Simulation summary

With r2SCAN+rVV10, we obtain for H-covered Cu(111) at a coverage of 18.2 H atoms/nm², starting from the clean surface (surface unit cell of 0.66 nm²) (remark: from a provisional projection) an initial mean ICOHP of intact Cu–Cu backbonds, surface Cu later bonded to 3 added H of -0.86 eV and a final-state average ICOHP of the unbroken back bonds to Cu of surface Cu atoms having 3 added H neighbors of -0.67 eV.